DFT results

compound & case & method & remark & infrared intensity (per cell, field normal to the surface) [km/mol] \\
\hline
α-cristobalite SiO$_{2}$(101) surface with 4.9 single silanol groups per nm² & band of the O-H stretch of OH bonded to Hf (the 3rd highest in wavenumber of 3 such; one mode per cell) at the reacting site before the step Hf-O-H* + Ti(OMe)4 → Hf-O-Ti(OMe)3* + MeOH (earlier: HfCl4 binds at O-H and loses Cl as HCl, then H2O replaces the grafted group's Cl with OH, releasing HCl (three times)), A$_{cell}$ = 1.6 nm² & r2SCAN+rVV10 & not checked against measurements & 20 \\
fluorinated monoclinic HfO2(-111), with 18.3 F per nm² & band of the Hf-F stretch of F bonded to two Hf (mixed with the skeletal bend at Hf bonded to four F and three O; skeletal bend at Hf bonded to three F and four O; the lower in wavenumber of 2 such; 3 modes per cell), 1.3 nm² cell & DFT-PBEsol & not checked against measurements; less sure, as it couples to atoms that were held & 8.5 \\